Computed values

Task: estimate the a dielectric-dependent hybrid + SOC result for the interface of CaTiO<sub>3</sub> with LaAl<sub>0.75</sub>Lu<sub>0.25</sub>O<sub>3</sub>, (001) orientation, at the in-plane lattice constant of SrTiO<sub>3</sub> (remark: this method failed a lab check: barrier for electrons).
Answer: electron barrier from the first layer into the second 2.349 eV

Q: What does HSE06 + SOC give for the interface of InAs<sub>0.4375</sub>P<sub>0.5625</sub> with InAs<sub>0.1875</sub>P<sub>0.8125</sub>, (001) orientation, at the in-plane lattice constant of InP?
A: The electron barrier from the first layer into the second is 0.113 eV, the hole barrier from the first layer into the second is 0.157 eV, the theoretical first layer's gap is 0.896 eV and the theoretical second layer's gap is 1.166 eV.

Q: What does r²SCAN+rVV10 with HSE06 band edges give for tetragonal IrO<sub>2</sub> (110)/monoclinic Ag<sub>2</sub>ZnSiS<sub>4</sub> (010) (remark: this method failed a lab check: a barrier's change between two metals on one substrate)?
A: The electron barrier is 1.92 eV and the hole barrier is 1.06 eV.

Q: What does r²SCAN+rVV10 give for cubic TaIr<sub>3</sub> (100) deposited on tetragonal ZnAl<sub>2</sub>Se<sub>4</sub> (100) (remark: this method failed a lab check: work of separation)?
A: The work of separation is 2.48 J/m².

Task: estimate the r²SCAN+rVV10 with HSE06 band edges result for Pm-3m TbHg(110) on F-43m DyNiSb(110) (remark: this method failed a lab check: a barrier's change between two metals on one substrate; 4f levels left out).
Answer: electron barrier 0.14 eV and hole barrier 0.29 eV

Q: What does r²SCAN give for the TaRh<sub>3</sub>/InAlP<sub>2</sub> (001) interface?
A: The interface energy is -0.28 J/m².

Q: What does r²SCAN+rVV10 give for Ag(111) on B-ended Ta2B(001) (CuAl2 structure)?
A: The work of separation is 2.67 J/m², the work of adhesion (at most twice the metal's surface energy) is 2.48 J/m², the contact angle is 0 degrees and the spacing is 1.85 Å.

Task: estimate the r²SCAN+rVV10 result for Zn(0001) on Nb2O5(100) (B-type pentoxide structure).
Answer: spacing 2.33 Å

Task: estimate the r²SCAN+rVV10 result for tetragonal Ta<sub>2</sub>Si (112) deposited on orthorhombic Ca<sub>2</sub>Ge (100).
Answer: shortest distance across 2.63 Å and interface dipole 1.68 eV

Q: What does r²SCAN with HSE06 band edges give for Hf2Si on Si(001), with segregated Al (remark: this method failed its lab check)?
A: The electron barrier is 0.35 eV and the hole barrier is 0.77 eV.

Q: What does r²SCAN+rVV10 with HSE06 band edges give for orthorhombic LaGaO<sub>3</sub> (001) grown on tetragonal CdZnTe<sub>2</sub> (100) [zincblende (110)]?
A: The valence offset (film less substrate) is -2.78 eV and the conduction offset (film less substrate) is 1.19 eV.

Q: What does r²SCAN with HSE06 band edges give for the Zr<sub>3</sub>Si<sub>2</sub>/AlGaAs<sub>2</sub> (110) interface (remark: this method failed its lab check)?
A: The electron barrier is 0.89 eV and the hole barrier is 0.85 eV.

Q: What does r²SCAN+rVV10 give for tetragonal TaO<sub>2</sub> (110) deposited on hexagonal AlN (11-20)?
A: The shortest distance across is 1.81 Å and the interface dipole is 0.62 eV.

Task: estimate the r²SCAN+rVV10 result for trigonal Mg(OH)<sub>2</sub> (0001) deposited on ML WS<sub>2</sub> (remark: this method missed its lab check).
Answer: static permittivity of the film along the normal 4.05

Q: What does r²SCAN+rVV10 with HSE06 band edges give for R-3m Bi(0001) on P-3m1 HfSe2(0001) (remark: this method failed a lab check: a barrier's change between two metals on one substrate)?
A: The electron barrier is 0.20 eV and the hole barrier is 0.79 eV.

Q: What does dielectric-dependent PBE0 give for an amorphous Ta<sub>0.8</sub>Al<sub>0.2</sub>O<sub>2.3</sub> gate dielectric on SiGe<sub>3</sub> (remark: a learned potential made the glass; this method failed its lab check)?
A: The theoretical insulator gap is 5.666 eV.

Task: estimate the r²SCAN result for amorphous HfO<sub>2</sub> with a Ca<sub>3</sub>W metal gate (remark: a learned potential made the glass).
Answer: work function of the parted electrode 2.829 eV

Task: estimate the r²SCAN+rVV10 result for hexagonal Tm (0001) deposited on cubic LiZn (100).
Answer: work of separation 2.05 J/m², shortest distance across 2.87 Å and contact potential 0.01 eV

Task: estimate the r²SCAN+rVV10 with HSE06 band edges result for orthorhombic TaIrTe<sub>4</sub> (001)/tetragonal BaTiO<sub>3</sub> (100) (remark: this method failed a lab check: a barrier's change between two metals on one substrate).
Answer: electron barrier 0.77 eV and hole barrier 2.51 eV

Q: What does r²SCAN give for amorphous Hf0.9Mg0.1O1.9 on GaN (remark: a learned potential made the glass)?
A: The insulator density is 8.674 g/cm³ and the insulator's optical permittivity is 4.077.

Task: estimate the r²SCAN result for largely disordered Lu3Ir on amorphous HfSiO4 with 2 O/nm² between them (remark: a learned potential made the glass).
Answer: work function of the parted electrode 3.072 eV and unrelaxed work of separation 3.408 J/m²

Task: estimate the r²SCAN result for the NiAl/ZnO (10-10) interface.
Answer: interface energy -0.34 J/m²

Q: What does r²SCAN+rVV10 give for the Cu (001)/Mo-terminated Mo<sub>3</sub>Si (001) (A15 structure) interface?
A: The work of separation is 3.99 J/m², the work of adhesion (at most twice the metal's surface energy) is 3.99 J/m², the contact angle is 13 degrees and the spacing is 1.18 Å.

Q: What does r²SCAN with HSE06 band edges give for the Rh<sub>2</sub>Si/AlSb (110) interface (remark: this method failed a lab check: a barrier's change between two contacts on one III–V crystal; this method failed a lab check: a barrier's change between two nitrides or other such compounds on Si or Ge)?
A: The electron barrier is 0.92 eV and the hole barrier is 0.65 eV.